WC run on TiTaAl4 (space group Cmcm, orthorhombic) (remark: doubtful: it includes the strain energy of another functional's geometry) finished: energy of formation = -0.34 eV/atom
DFT-r2SCAN run on Li4CdN2 (space group C2/m, monoclinic) finished: volume = 10.9 Å³/atom
optB88-vdW run on In3Ga3AsSb5 (space group Cm, monoclinic), neutral native indium interstitial (In_{i}), 36-atom cell finished: density of states within about 0.4 eV of the Fermi level = 0.127 states/eV per atom
DFT-HSE06 run on Ca2AgCu4Ga3 (space group C222, orthorhombic), cadmium-for-gallium substitution (CdGa) (5-fold site), 1 in 9 finished: density of states within about 0.4 eV of the Fermi level = 0.358 states/eV per atom
DFT-r2SCAN run on BaAu4As2 (space group C2/m, monoclinic), (010)-oriented surface, 13.2 Å film finished: mean distance to the nearest neighbour = 2.623 Å, distance between the film's outermost nuclei = 12.51 Å, shortest distance between two atoms = 2.420 Å
r²SCAN+D3(BJ)-ATM run on Cs3KCl4 (space group Cmmm), neutral K vacancy, 32-atom cell finished: net spin moment of the cell = 1 μB, largest spin moment on one atom = 0.106 μB
MACE-MPA-0 (machine-learned potential) run on Cu3Al (space group Pmmn, orthorhombic), gold-for-aluminum substitution (AuAl), 1 in 8 finished: substitution energy = 0.88 eV
DFT-r2SCAN run on RbICl (space group P-1, triclinic), barium-for-rubidium substitution (BaRb), 1 in 10 finished: computed widest gap near the Fermi level = 0.928 eV, computed gap between filled and empty levels = 0.928 eV